First-principles data

Within r2SCAN, substitutional N on the C site paired with substitutional P on the Si site in 4H-SiC (4H polytype, charge 0, Cs symmetry, atom: the defect's P, with 3 C and 3 Si as neighbours) is found to have an on-site force constant (stiffest axis, with all other atoms held) of 33.6 eV/Å², an on-site force constant (middle axis, with all other atoms held) of 33.3 eV/Å² and an on-site force constant (softest axis, with all other atoms held) of 10.6 eV/Å².